Computed values

DFT (r2SCAN) gives hexagonal As2 Fe1 Zr6 (P6̄2m, no. 189) a closest Zr–Fe contact distance of 2.59 Å and a closest Zr–As contact distance of 2.87 Å.

DFT (r2SCAN) gives tetragonal Au1 Bi2 O5 (P4/ncc, no. 130) a 450 nm reflectance of 20 %, a 550 nm reflectance of 20 %, a 633 nm reflectance of 20 % and a 650 nm reflectance of 20 %.

r2SCAN+U+rVV10 gives monoclinic Cl2 Cr1 H12 I1 N4 (C2/m, no. 12) an E_form of -0.66 eV atom⁻¹.

r2SCAN+U gives spodiosite-type Ca₂CrO₄Cl an electron effective mass along c of 2.7 m_0, an electron effective mass along the b axis of 2.7 m_0 and an electron effective mass along the a axis of 13 m_0.

r2SCAN+rVV10 predicts that monoclinic Ba6 Se5 Te1 (C2/m, no. 12) has a shear modulus G of 22.5 GPa, a tensile modulus of 56.7 GPa, a Poisson's ratio of 0.26, a crystal density of 5.00 g cm⁻³, a bulk modulus under hydrostatic loading of 38.9 GPa and a universal anisotropy factor A_U of 1.2.

hybrid DFT (HSE06) gives trigonal F6 Pd1 Zn2 (P3̄1m, no. 162) a theoretical band gap of 4.14 eV.

DFT (r2SCAN) predicts that tetragonal Au1 Cu2 Y2 (P4/mbm, no. 127) has a real part of the dielectric function at 633 nm of -7.9 and a dielectric loss factor ε″ at 633 nm wavelength of 12.

DFT (r2SCAN) gives tetragonal Ge2 Mn1 Ru1 Y1 (I4̄m2, no. 119) an E_form of -0.68 eV atom⁻¹.

hybrid DFT (HSE06) predicts that monoclinic Au1 Bi1 O1 S1 (P2₁, no. 4) has a theoretical band gap of 1.98 eV.

DFT (r2SCAN) gives Sc3PtN (Pnma) a mean atomic volume of 16.4 Å³ per atom.

DFT (r2SCAN) predicts that rhombohedral Gd6 O12 Po1 (R3̄, no. 148) has an electron effective mass m* of 1.30 m_0.

DFT (r2SCAN) predicts that tetragonal Cd2 F7 Tl3 (I4/mmm, no. 139) has a theoretical min. direct gap (incl. SOC) of 3.98 eV.